ωB97M-V/SMD//B3LYP-D4 gives the second transition state in the aqueous cleavage of the B-N bond of B(NH2)(OH)-NHB(NH2)2 (a cluster model of boron nitride) by water (helped by H3PO4) (3 further explicit waters, etchant at 1 mol/L, associative path; at this point: H transfer) a B(central)–N(leaving) Wiberg index of 0.81, a central B atomic charge (IAO) of 0.84 e and a leaving-nitrogen IAO charge of -0.86 e.